DFT results

formula	symmetry	case	theory	remark	result
F/SiO$_{2}$(0001) (α-quartz, F coverage 9.7 nm⁻²)	-	etch step (*O)SiF3 + H2O(g) → *OH + SiF3(OH)(g) (H2O breaking the last Si-O back bond; once the site has reacted with 1 HF), 1.44 nm² cell	r²SCAN+rVV10	this method missed its lab check on barriers	activation energy from the adsorbed state 1.11 eV; barrier height relative to the separated reactants 0.76 eV; reverse activation energy relative to the adsorbed products 1.09 eV
β-Si$_{3}$N$_{4}$(0001) functionalized with NH$_{2}$ at 6.0/nm² and NH at 6.0/nm²	-	band of the rock of CH2 bonded to C and Si (mixed with the rock of CH2 bonded to two C; one mode per cell) at the reacting site after the step N-H* + Si(nPr)(OMe)3 → N-Si(nPr)(OMe)2* + MeOH, 1.5 nm² cell	rev-vdW-DF2	not checked against measurements; the product may have lower forms	IR intensity per cell with the field normal to the surface 2.6 km/mol
adsorbed Co monomer on compressively strained Rh(111) (1.5%, biaxial)	-	-	r²SCAN+rVV10	not checked against measurements; the slab's magnetism may be an artefact	hopping barrier along the easiest diffusion direction 0.121 eV
hydroxylated wurtzite ZnO(10-10), with 3.0 terminal OH, 3.0 bridging OH and 3.0 H2O per nm²	-	Zr atom (in Cl3Zr; bonded to 3 Cl, and to 3 O of the surface) of the adsorbed product of the step O-H* + ZrCl4 → O-ZrCl3* + HCl, coverage 0.75 per nm²	r²SCAN on r²SCAN+rVV10 geometries	the product may have lower forms; less sure, as electrons probably drifted into a level that the hole pulls down	Bader atomic charge q(Zr) in the core-hole final state, hole charge counted 2.52 e; number of electrons gained by the adsorbate on core-hole formation from Bader analysis, which overestimates the charge transfer 0.50
tetragonal SrTiO3	I4/mcm	Pd on Ti's site, charge -1, spin 1/2, about C1 symmetry, nucleus: O with 1 Ti at 1.89 Å, 1 Pd at 2.00 Å and 4 Sr at 2.63 to 2.89 Å, 2.0 Å from the atom with the most spin	HSE06	some of the distortion may be the host's own	isotropic hyperfine parameter a for ¹⁷O -16.6 MHz; A$_{dip}$(¹⁷O) (A∥ = A$_{iso}$ + 2A_dip) -2.71 MHz; electric quadrupole interaction constant eQV_zz/h of O-17 -5.33 MHz; quadrupolar asymmetry parameter η$_{Q}$ 0.04; spin density integrated over the atom's Voronoi cell 0.012 electrons; PAW-sphere s spin population of the atom 0.002 electrons
reaction SiH3CH3* → CH3* + SiH3* on Si-terminated MnP-type RhSi(011) (axes b < a < c) precovered with 8.8 CH3 per nm²	-	1.58 nm² cell	rev-vdW-DF2	this method missed its lab check on clean surfaces' barriers; the layer rearranges into a lower form than its reference; the layer has a lower arrangement that the search missed; counts from the reactant's rearranged layer; the top may be too high, as its layer is in a higher form than the reactant's; the search may have missed a lower arrangement of the layer; only an estimate, as no saddle converged	activation energy from the adsorbed reactant 3.35 eV
reaction Sc(OAc)$_{3}$(g) + e⁻ → Sc(OAc)$_{2}$⁺(g) + OAc(g) + 2e⁻	-	-	r²SCAN-D4//ωB97X-D3(BJ)	not checked against measurements	thermodynamic energy threshold E$_{thr}$ at 0 K 10.96 eV
adsorbed Mg monomer at a type-B step (triangular microfacet) on Au(111)	-	-	r²SCAN+rVV10	this method missed its lab check on metal adatoms	adatom binding energy at the foot of the step, relative to the free atom (negative if bound) -3.070 eV
bare (-111) surface of monoclinic ZrO$_{2}$	-	F atom (bonded to C; one of 6 alike) of intact adsorbed octafluorocyclobutane, coverage 0.75 per nm²	r²SCAN ΔSCF on r²SCAN+rVV10 geometries	not checked against measurements	E$_{B}$(F 1s) − E$_{B}$(F 1s, F bonded to C in C$_{4}$F$_{8}$ gas) -0.35 eV; initial-state contribution to the F 1s core-level shift relative to F bonded to C in gas-phase C$_{4}$F$_{8}$ 0.46 eV; core-hole screening part of the F 1s CLS relative to F bonded to C in an isolated C$_{4}$F$_{8}$ molecule -0.81 eV
ZrSiO$_{4}$	I4$_{1}$/amd, no. 141	Cu atom occupying a Zr lattice site (Cu$_{Zr}$)	r2SCAN	the spin is unsure	local magnetic moment on the Cu atom in charge state -1, within its PAW sphere 0.98 μ_B; local magnetic moment on the Cu atom in charge state -2, within its PAW sphere 0.77 μ_B
CoSi	P2$_{1}$3, no. 198	self-supporting film (orientation (100), thickness 1.75 nm), 32 atomic layers, both faces Co/Si-terminated and cut 0.87 Å above the next Co/Si layer, with 5.2 F atoms/nm² adsorbed in an ordered layer on the top face, 300 K, current along the more conductive in-plane <100> axis	RPBE on rescaled r²SCAN geometries	not checked against measurements; functionals differ widely on its moments	width-normalised Sharvin conductance G$_{Sh}$/W 4.20 G₀/nm; ballistic conductance per unit cross-sectional area 0.183 ×10¹⁵ S/m²; ratio of ballistic conductance per cross-sectional area to that of the bulk 2.42; bulk-normalized conductivity (CRTA, same τ as bulk) 1.96; majority-spin ballistic conductance fraction G$_{maj}$/(G$_{maj}$ + G$_{min}$) 58 %; G$_{bal}$/G$_{bal}$,clean along the same crystal direction 0.829
orthorhombic (Pca2_1) HfO$_{2}$(001) ferroelectric capacitor with W(110) electrodes at zero bias	-	8 cation planes thick, bcc W strained to fit the film, abrupt single-domain model, polarization counted from cubic fluorite, with 1/2 O added for each outermost cation at its top interface, polarized toward the top interface	TASK on r²SCAN+rVV10 geometries	not checked against measurements	electron barrier shift ΔΦ$_{e}$ at the upper interface (nonstoichiometric minus stoichiometric) -0.23 eV